r²SCAN+rVV10 predicts that centrosymmetric orthorhombic HfO2 (Pbcn) (clamped to the polar phase's (011) plane at +1% biaxial strain, in its own lowest orientation) has an effective coordination of Hf atoms of 5.8, a mean bond length around Hf of 2.072 Å, an effective coordination of O atoms of 2.9 and a mean bond length around O of 2.072 Å.

r²SCAN+rVV10 gives tetragonal (P42/nmc) Hf0.5Zr0.5O2 (clamped to the polar phase's (111) plane at -2% biaxial strain, in its own lowest orientation, one quasi-random Hf16Zr16O64 cell) (remark: the tetragonal cell is distorted, and is tetragonal only on average) an effective coordination of Hf atoms of 6.3, a mean bond length around Hf of 2.122 Å, an effective coordination of Zr atoms of 6.3, a mean bond length around Zr of 2.134 Å, an effective coordination of O atoms of 3.2 and a mean bond length around O of 2.130 Å.

r²SCAN+rVV10 predicts that the monoclinic P21/c phase of HfO2 with 1.56% uncompensated vacancies on the O sublattice (clamped to the polar phase's (001) plane at +2% biaxial strain, in its own lowest orientation, Hf32O63 cell) has an effective coordination of Hf atoms of 6.6, a mean bond length around Hf of 2.122 Å, an effective coordination of O atoms of 3.4 and a mean bond length around O of 2.124 Å.